crystal & symmetry & functional & result & measured \\
\hline
LiMoO$_{3}$ & P$\bar{1}$ & r2SCAN meta-GGA & average volume per atom 11 Å3/atom & - \\
ZrGeSb & Pnma & r2SCAN meta-GGA & average volume per atom 21 Å3/atom & - \\
SrSnP & P4/nmm & DFT (PBEsol) & ρ(300 K) 35 uOhm cm & - \\
BiCdO2Br & Cmcm & r2SCAN+D4 & E$_{form}$ -1.3 eV atom⁻¹ & - \\
Zr$_{7}$N & R$\bar{3}$ & DFT (PBEsol) & average volume per atom 20 Å3/atom & - \\
Zr2CuSb3 & P-4m2 & r2SCAN+rVV10 & computed bandgap energy 0.0 eV & - \\
IST & Immm & anisotropic Eliashberg theory in PBEsol & anisotropic Eliashberg T$_{c}$ 0.2 K & - \\
LaNiAsN & P4/nmm & r2SCAN meta-GGA & minimum over directions of the r2SCAN phonon-limited resistivity ρ at 300 K 35.24 uOhm cm; resistivity anisotropy ρ$_{max}$/ρ$_{min}$ (r2SCAN) 2.45; phonon-limited resistivity at 77 K from the Ziman formula (r2SCAN) 6.10 uOhm cm; relative temperature coefficient of the electron-phonon resistivity, d(ln ρ)/dT, at 300 K 0.38 % per K; τ$_{Drude}$ (300 K, r2SCAN) 9.9 fs; unscreened plasma frequency ω$_{p}$ from the r²SCAN functional 3.35 eV & - \\
Cs$_{2}$Mo$_{3}$Te$_{3}$ & P$\bar{6}$m2 & PBEsol, from the Fermi surface & ⟨ω$_{p}$⟩ 1.97 eV & - \\
RbPt$_{4}$Si$_{4}$ & I4/m & r2SCAN meta-GGA & E$_{form}$ -0.7 eV atom⁻¹ & - \\
NaAgO & Cmme & r2SCAN meta-GGA & crystallographic density D$_{x}$ 5.32 g/cm³; energy above the lowest-energy combination of other phases 23 meV per atom; energy of cohesion 3.14 eV atom⁻¹ & - \\
KCaBi & P4/nmm & r2SCAN+rVV10 & crystallographic density D$_{x}$ 3.99 g/cm³; energy above the lowest-energy combination of other phases 9 meV per atom; energy of cohesion 2.76 eV atom⁻¹ & - \\
CaZnNI & Cmcm & r2SCAN meta-GGA & E$_{form}$ -1.0 eV atom⁻¹ & - \\
CaCdN & P4/nmm & DFT (PBEsol) & ρ(300 K) 16 uOhm cm & - \\
NaLi2PH2 & P21/m & r2SCAN+rVV10 & average volume per atom 13 Å3/atom & - \\
MgGaF$_{5}$ & C222$_{1}$ & r2SCAN+rVV10 & lowest optical phonon frequency at Γ 117 cm^-1; highest phonon frequency at Γ with the non-analytical term correction 672 cm^-1 & - \\
CaMgPd & P$\bar{6}$2m & r2SCAN meta-GGA & E$_{form}$ -0.6 eV atom⁻¹ & - \\
CaIn7Sn & Fmm2 & DFT (PBEsol) & E$_{form}$ -0.1 eV atom⁻¹ & - \\
LiCu$_{4}$As & Cmcm & r2SCAN+rVV10 & computed bandgap energy 0.0 eV & - \\
tetraarsenic tetrasulfide & C2/c & r2SCAN+D4 & ν$_{NQR}$(⁷⁵As) 90.8 MHz & - \\
B1 zirconium carbide & - & r2SCAN meta-GGA & crystallographic density D$_{x}$ 6.56 g/cm³; energy above the lowest-energy combination of other phases -65 meV per atom; energy of cohesion 7.65 eV atom⁻¹; total density of states (TDOS) at E$_{F}$ 0.13 per eV per atom & density 6.7 g/cm³ (fcc), cohesive energy 7.92 eV per atom (cubic, atomization energy from thermochemical data at 298 K) \\
KPt$_{2}$Se$_{3}$ & R$\bar{3}$m & r2SCAN meta-GGA & electronic part of the relative permittivity (ε$_{el}$) 9.11 & - \\
CsBaIrH$_{6}$ & F$\bar{4}$3m & HSE06 hybrid DFT & computed bandgap energy 4.1 eV & - \\
CsCl$_{3}$ & R$\bar{3}$m & r2SCAN meta-GGA & E$_{form}$ -1.2 eV atom⁻¹ & - \\